## molecular O2 at an interstitial site in a-InGaZnO4 with a reduced density of 5.24 g/cm³, at a site beside a void where it rests at charge 0 as a triplet O2 molecule, with O bonded to no metal, and O bonded to no metal
DFT-HSE06 results
remark: a learned potential made the glass; not checked against measurements, and a related check on crystals missed; one site in one model
effective U parameter (correlation energy): -0.95 eV